First-principles data

Task: estimate the RPBE//rev-vdW-DF2 result for the NO adlayer on the Si-terminated ZrSi₂(021) surface (c < a < b) (cell cross-section 0.92 nm^2) (remark: not checked against measurements; the surface itself rearranges; at best metastable in rev-vdW-DF2; lies above a mixture of thinner and denser layers in rev-vdW-DF2).
Answer: adsorption energy per adsorbate averaged over the adlayer, 4.4 per square nanometre, negative if bound -1.63 eV and adsorption energy per adsorbate averaged over the adlayer, 6.6 per square nanometre, negative if bound -1.51 eV

Q: What does optB88-vdW//rev-vdW-DF2 give for PF₃ adlayer on the Si-terminated NiSi₂ (111) facet (cell cross-section 1.15 nm^2) (remark: not checked against measurements; at best metastable in rev-vdW-DF2)?
A: The adsorption energy per adsorbate averaged over the adlayer, 0.9 per square nanometre, negative if bound is -0.03 eV.

Task: estimate the r2SCAN+rVV10//rev-vdW-DF2 result for an adlayer of PF3 on Rh(211) (1.07 nm² cell) (remark: the slab's lower magnetic state isn't used).
Answer: adsorption energy per adsorbate averaged over the adlayer, 0.9 per square nanometre, negative if bound -2.27 eV, adsorption energy per adsorbate averaged over the adlayer, 1.9 per square nanometre, negative if bound -2.28 eV, adsorption energy per adsorbate averaged over the adlayer, 2.8 per square nanometre, negative if bound -2.28 eV, adsorption energy per adsorbate averaged over the adlayer, 3.7 per square nanometre, negative if bound -2.28 eV, adsorption energy per adsorbate averaged over the adlayer, 4.7 per square nanometre, negative if bound -2.25 eV and adsorption energy per adsorbate averaged over the adlayer, 5.6 per square nanometre, negative if bound -2.16 eV

Task: estimate the rev-vdW-DF2 result for CO-covered Co/Si-terminated CoSi₂(110) (cell cross-section 1.21 nm^2) (remark: not checked against measurements; the surface itself rearranges; a forced packing, past saturation).
Answer: adsorption energy per adsorbate averaged over the adlayer, 13.2 per square nanometre, negative if bound -0.77 eV

Q: What does r2SCAN+rVV10//rev-vdW-DF2 give for CO adsorbed on Al-terminated θ-CuAl₂(001) (cell cross-section 1.46 nm^2) (remark: not checked against measurements; the surface itself rearranges; at best metastable in rev-vdW-DF2; lies above a mixture of thinner and denser layers in rev-vdW-DF2; may be too high, as it was run without spin)?
A: The adsorption energy per adsorbate averaged over the adlayer, 8.2 per square nanometre, negative if bound is -0.93 eV and the adsorption energy per adsorbate averaged over the adlayer, 13.7 per square nanometre, negative if bound is -0.64 eV.

Q: What does optB88-vdW//rev-vdW-DF2 give for C₆H₆ adsorbed on Ru(101̄1) (cell cross-section 0.93 nm^2) (remark: not checked against measurements)?
A: The adsorption energy per adsorbate averaged over the adlayer, 1.1 per square nanometre, negative if bound is -2.39 eV, the adsorption energy per adsorbate averaged over the adlayer, 2.2 per square nanometre, negative if bound is -2.11 eV and the adsorption energy per adsorbate averaged over the adlayer, 3.2 per square nanometre, negative if bound is -1.65 eV.

Q: What does RPBE//rev-vdW-DF2 give for C₂H₄ adsorbed on Ir(111) (cell cross-section 1.03 nm^2)?
A: The adsorption energy per adsorbate averaged over the adlayer, 1.0 per square nanometre, negative if bound is -0.61 eV, the adsorption energy per adsorbate averaged over the adlayer, 1.9 per square nanometre, negative if bound is -0.56 eV, the adsorption energy per adsorbate averaged over the adlayer, 2.9 per square nanometre, negative if bound is -0.53 eV, the adsorption energy per adsorbate averaged over the adlayer, 3.9 per square nanometre, negative if bound is -0.50 eV, the adsorption energy per adsorbate averaged over the adlayer, 4.8 per square nanometre, negative if bound is -0.31 eV and the adsorption energy per adsorbate averaged over the adlayer, 5.8 per square nanometre, negative if bound is -0.16 eV.

Task: estimate the rev-vdW-DF2 result for AlCl adsorbed on Cu(111) (cell cross-section 0.9 nm^2) (remark: not checked against measurements; lies above a mixture of thinner and denser layers in rev-vdW-DF2).
Answer: adsorption energy per adsorbate averaged over the adlayer, 3.3 per square nanometre, negative if bound -2.23 eV, adsorption energy per adsorbate averaged over the adlayer, 4.4 per square nanometre, negative if bound -2.22 eV and adsorption energy per adsorbate averaged over the adlayer, 7.8 per square nanometre, negative if bound -2.28 eV

Q: What does RPBE//rev-vdW-DF2 give for CH₃ adsorbed on Mo(321) (cell cross-section 1.11 nm^2) (remark: the surface itself rearranges)?
A: The adsorption energy per adsorbate averaged over the adlayer, 12.6 per square nanometre, negative if bound is -1.16 eV and the adsorption energy per adsorbate averaged over the adlayer, 13.5 per square nanometre, negative if bound is -1.02 eV.

Task: estimate the rev-vdW-DF2 result for CH₃ adlayer on the Si-terminated MoSi₂(112) surface (tetragonal phase) (cell cross-section 1.24 nm^2) (remark: not checked against measurements; the surface itself rearranges; may be far too high, as forms that rebuild the surface were set aside).
Answer: adsorption energy per adsorbate averaged over the adlayer, 11.3 per square nanometre, negative if bound -1.83 eV and adsorption energy per adsorbate averaged over the adlayer, 12.1 per square nanometre, negative if bound -1.65 eV

Task: estimate the optB88-vdW//rev-vdW-DF2 result for an adlayer of NO on Si-terminated TiSi(210) (axes b < c < a) (0.97 nm² cell) (remark: not checked against measurements; at best metastable in rev-vdW-DF2).
Answer: adsorption energy per adsorbate averaged over the adlayer, 5.1 per square nanometre, negative if bound -2.98 eV and adsorption energy per adsorbate averaged over the adlayer, 6.2 per square nanometre, negative if bound -2.81 eV

Task: estimate the r2SCAN+rVV10//rev-vdW-DF2 result for NO adlayer on the Si-terminated Mo₅Si₃ (110) facet (cell cross-section 1.01 nm^2) (remark: not checked against measurements; the surface itself rearranges; at best metastable in rev-vdW-DF2).
Answer: adsorption energy per adsorbate averaged over the adlayer, 11.9 per square nanometre, negative if bound -1.76 eV and adsorption energy per adsorbate averaged over the adlayer, 14.9 per square nanometre, negative if bound -1.49 eV

Q: What does optB88-vdW//rev-vdW-DF2 give for the CO adlayer on the Mo/N-terminated β-Mo₂N(001) surface (cell cross-section 1.08 nm^2) (remark: not checked against measurements)?
A: The adsorption energy per adsorbate averaged over the adlayer, 13.0 per square nanometre, negative if bound is -1.28 eV.

Task: estimate the optB88-vdW//rev-vdW-DF2 result for CO-covered Co/Si-terminated CoSi(100) (cell cross-section 1.17 nm^2) (remark: not checked against measurements; at best metastable in rev-vdW-DF2; a forced packing, past saturation).
Answer: adsorption energy per adsorbate averaged over the adlayer, 14.5 per square nanometre, negative if bound -0.70 eV

Task: estimate the rev-vdW-DF2 result for CH₃/δ-Ni₂Si(100), Ni-terminated surface (lattice constants c > a > b) (cell cross-section 1.05 nm^2) (remark: not checked against measurements; the surface itself rearranges; at best metastable in rev-vdW-DF2; may be far too high, as forms that rebuild the surface were set aside).
Answer: adsorption energy per adsorbate averaged over the adlayer, 12.4 per square nanometre, negative if bound -1.29 eV

Q: What does RPBE//rev-vdW-DF2 give for AlF adlayer on the Al-terminated Al₃Ti (110) facet (cell cross-section 1.4 nm^2) (remark: not checked against measurements; lies above a mixture of thinner and denser layers in rev-vdW-DF2)?
A: The adsorption energy per adsorbate averaged over the adlayer, 4.3 per square nanometre, negative if bound is -1.63 eV.

Q: What does RPBE//rev-vdW-DF2 give for an adlayer of NO on Sc/Si-terminated ScSi(010) (axes c < a < b) (1.16 nm² cell) (remark: not checked against measurements; the surface itself rearranges; at best metastable in rev-vdW-DF2; the program warned about an electronic state)?
A: The adsorption energy per adsorbate averaged over the adlayer, 6.9 per square nanometre, negative if bound is -2.56 eV.

Q: What does rev-vdW-DF2 give for an adlayer of C6H6 on Si-terminated tetragonal WSi2(112) (1.66 nm² cell) (remark: not checked against measurements; at best metastable in rev-vdW-DF2; a forced packing, past saturation)?
A: The adsorption energy per adsorbate averaged over the adlayer, 4.8 per square nanometre, negative if bound is 0.92 eV.

Task: estimate the optB88-vdW//rev-vdW-DF2 result for NH₃ adlayer on the Si-terminated NbSi₂ (101̄2) facet (cell cross-section 1.53 nm^2) (remark: not checked against measurements).
Answer: adsorption energy per adsorbate averaged over the adlayer, 0.7 per square nanometre, negative if bound -0.89 eV

Q: What does RPBE//rev-vdW-DF2 give for C₆H₆ adsorbed on W(110) (cell cross-section 1.78 nm^2) (remark: not checked against measurements)?
A: The adsorption energy per adsorbate averaged over the adlayer, 0.6 per square nanometre, negative if bound is -1.03 eV, the adsorption energy per adsorbate averaged over the adlayer, 1.1 per square nanometre, negative if bound is -0.95 eV, the adsorption energy per adsorbate averaged over the adlayer, 1.7 per square nanometre, negative if bound is -0.91 eV, the adsorption energy per adsorbate averaged over the adlayer, 2.2 per square nanometre, negative if bound is -0.77 eV and the adsorption energy per adsorbate averaged over the adlayer, 2.8 per square nanometre, negative if bound is -0.09 eV.

Q: What does optB88-vdW//rev-vdW-DF2 give for an adlayer of cod on Si-terminated IrSi(011) (axes b < a < c) (1.57 nm² cell, cod: 1,5-cyclooctadiene) (remark: not checked against measurements; a forced packing, past saturation)?
A: The adsorption energy per adsorbate averaged over the adlayer, 4.4 per square nanometre, negative if bound is -0.04 eV.

Task: estimate the r2SCAN+rVV10//rev-vdW-DF2 result for an adlayer of CH3 on Al-terminated RuAl(100) (1.07 nm² cell) (remark: not checked against measurements; at best metastable in rev-vdW-DF2; a forced packing, past saturation).
Answer: adsorption energy per adsorbate averaged over the adlayer, 13.0 per square nanometre, negative if bound -0.93 eV

Q: What does rev-vdW-DF2 give for an adlayer of CO on Ni/Si-terminated NiSi(111) (1.16 nm² cell) (remark: not checked against measurements; a forced packing, past saturation)?
A: The adsorption energy per adsorbate averaged over the adlayer, 11.2 per square nanometre, negative if bound is -0.76 eV.

Q: What does rev-vdW-DF2 give for AlCl adsorbed on Co(0001) (cell cross-section 0.85 nm^2) (remark: not checked against measurements; at best metastable in rev-vdW-DF2; a forced packing, past saturation)?
A: The adsorption energy per adsorbate averaged over the adlayer, 12.9 per square nanometre, negative if bound is -1.83 eV.

Task: estimate the RPBE//rev-vdW-DF2 result for an adlayer of NO on N-terminated ε-TaN(10-11) (1.12 nm² cell) (remark: not checked against measurements; the surface itself rearranges).
Answer: adsorption energy per adsorbate averaged over the adlayer, 5.4 per square nanometre, negative if bound -2.57 eV

Task: estimate the rev-vdW-DF2 result for AlF-covered Al/Co-terminated CoAl(110) (cell cross-section 0.91 nm^2) (remark: not checked against measurements).
Answer: adsorption energy per adsorbate averaged over the adlayer, 1.1 per square nanometre, negative if bound -2.83 eV, adsorption energy per adsorbate averaged over the adlayer, 6.6 per square nanometre, negative if bound -2.94 eV, adsorption energy per adsorbate averaged over the adlayer, 8.8 per square nanometre, negative if bound -2.94 eV, adsorption energy per adsorbate averaged over the adlayer, 9.9 per square nanometre, negative if bound -2.83 eV, adsorption energy per adsorbate averaged over the adlayer, 11.0 per square nanometre, negative if bound -2.71 eV and adsorption energy per adsorbate averaged over the adlayer, 12.1 per square nanometre, negative if bound -2.53 eV

Task: estimate the rev-vdW-DF2 result for CO* on Si-terminated PtSi(011) (axis setting b < a < c) (cell cross-section 1.58 nm^2) (remark: not checked against measurements; the surface itself rearranges; at best metastable in rev-vdW-DF2).
Answer: adsorption energy per adsorbate averaged over the adlayer, 7.6 per square nanometre, negative if bound -0.59 eV and adsorption energy per adsorbate averaged over the adlayer, 10.8 per square nanometre, negative if bound -0.36 eV

Task: estimate the rev-vdW-DF2 result for an adlayer of iPr-dad on Ni(111) (1.32 nm² cell, iPr-dad: 1,4-diisopropyl-1,4-diazabutadiene) (remark: not checked against measurements).
Answer: adsorption energy per adsorbate averaged over the adlayer, 0.8 per square nanometre, negative if bound -2.68 eV, adsorption energy per adsorbate averaged over the adlayer, 1.5 per square nanometre, negative if bound -2.47 eV and adsorption energy per adsorbate averaged over the adlayer, 2.3 per square nanometre, negative if bound -1.81 eV

Task: estimate the rev-vdW-DF2 result for CO-covered Al/Ni-terminated NiAl(110) (cell cross-section 0.94 nm^2) (remark: not checked against measurements; a forced packing, past saturation).
Answer: adsorption energy per adsorbate averaged over the adlayer, 14.9 per square nanometre, negative if bound -0.60 eV and adsorption energy per adsorbate averaged over the adlayer, 17.0 per square nanometre, negative if bound -0.34 eV

Task: estimate the RPBE//rev-vdW-DF2 result for a layer of adsorbed NH₃ on Si-terminated C49 TiSi₂(021) (lattice parameters a < c < b) (cell cross-section 1.36 nm^2) (remark: not checked against measurements; at best metastable in rev-vdW-DF2).
Answer: adsorption energy per adsorbate averaged over the adlayer, 5.2 per square nanometre, negative if bound 0.08 eV

Task: estimate the RPBE//rev-vdW-DF2 result for AlF-covered Al/Ir-terminated IrAl(110) (cell cross-section 1.02 nm^2) (remark: not checked against measurements; the surface itself rearranges).
Answer: adsorption energy per adsorbate averaged over the adlayer, 13.7 per square nanometre, negative if bound -1.73 eV

Q: What does r2SCAN+rVV10//rev-vdW-DF2 give for Al-terminated γ-TiAl(110) bearing a C₆H₆ adlayer (cell cross-section 1.37 nm^2) (remark: not checked against measurements; at best metastable in rev-vdW-DF2; a forced packing, past saturation; the slab's lower magnetic state isn't used)?
A: The adsorption energy per adsorbate averaged over the adlayer, 4.4 per square nanometre, negative if bound is 1.26 eV.